First-principles data

Task: estimate the PBEsol + Landauer transport result for substitutional Cu on Ni sites at the Σ3 (112)[1-10] STGB in CsCl-structured NiAl (4.98 solute atoms per nm²) (remark: the same calculation in r2SCAN missed its lab check on pure metals' clean boundaries; may not be converged).
Answer: specific resistance added to the clean boundary's 0.028 fΩ m², specific resistance 0.309 fΩ m², mean electron reflection probability 24.5 % and Landauer conductance per area 0.7929 ×10¹⁵ S/m²

Q: What does PBEsol + Landauer transport give for manganese substituted for silicon at the (110) twin boundary in MnP-structured NiSi (1.47 solute atoms per nm²) (remark: the same calculation in r2SCAN missed its lab check on pure metals' clean boundaries; what a magnetic solute adds depends strongly on the functional; may not be converged)?
A: The specific resistance added to the clean boundary's is 0.17 fΩ m², the specific resistance is 1.31 fΩ m², the mean electron reflection probability is 44.8 % and the Landauer conductance per area is 0.3407 ×10¹⁵ S/m².

Q: What does r²SCAN + Landauer transport give for Cu substituting for Co at the Σ5 (310)[001] symmetric tilt grain boundary in fluorite CoSi2 (1.12 solute atoms per nm²) (remark: this method missed its lab check on pure metals' clean boundaries; a lower structure may exist; may not be converged)?
A: The specific resistance added to the clean boundary's is 0.030 fΩ m², the specific resistance is 2.38 fΩ m², the mean electron reflection probability is 65.5 % and the Landauer conductance per area is 0.2746 ×10¹⁵ S/m².

Task: estimate the LAK + Landauer transport result for W at the Σ3 (112)[1-10] coherent twin boundary in bcc Mo (substituting for Mo, 8.22 solute atoms per nm²) (remark: the same calculation in r2SCAN missed its lab check on pure metals' clean boundaries; the solute hardly binds there; the solute's site lies off the boundary plane; may not be converged).
Answer: specific resistance added to the clean boundary's 0.069 fΩ m², specific resistance 0.745 fΩ m², mean electron reflection probability 46.2 % and Landauer conductance per area 0.6199 ×10¹⁵ S/m²

Task: estimate the LAK + Landauer transport result for the hcp Ru (10-11)[1-210] symmetrical tilt grain boundary containing Al (substituting for Ru, 2.53 solute atoms per nm²) (remark: the same calculation in r2SCAN missed its lab check on pure metals' clean boundaries; may not be converged).
Answer: specific resistance added to the clean boundary's 0.28 fΩ m², specific resistance 0.568 fΩ m², mean electron reflection probability 48.1 % and Landauer conductance per area 0.8456 ×10¹⁵ S/m²

Task: estimate the PBEsol + Landauer transport result for Sc solute at the Rh Σ5(210)[001] STGB (fcc) (substituting for Rh, 1.24 solute atoms per nm²) (remark: the same calculation in r2SCAN missed its lab check on pure metals' clean boundaries; may not be converged).
Answer: specific resistance added to the clean boundary's 0.060 fΩ m², specific resistance 0.377 fΩ m², mean electron reflection probability 46.9 % and Landauer conductance per area 1.243 ×10¹⁵ S/m²

Task: estimate the r²SCAN + Landauer transport result for substitutional Mg on Al sites at the Σ3 (112)[1-10] STGB in CsCl-structured RuAl (2.29 solute atoms per nm²) (remark: this method missed its lab check on pure metals' clean boundaries; may not be converged).
Answer: specific resistance added to the clean boundary's 0.044 fΩ m², specific resistance 0.700 fΩ m², mean electron reflection probability 48.9 % and Landauer conductance per area 0.6988 ×10¹⁵ S/m²

Task: estimate the PBEsol + Landauer transport result for the fcc Cu Σ7(321)[-111] symmetric tilt GB with Ag solute (substituting for Cu, 1.05 solute atoms per nm²) (remark: the same calculation in r2SCAN missed its lab check on pure metals' clean boundaries; may not be converged).
Answer: specific resistance added to the clean boundary's 0 fΩ m², specific resistance 0.156 fΩ m², mean electron reflection probability 15.1 % and Landauer conductance per area 0.9722 ×10¹⁵ S/m²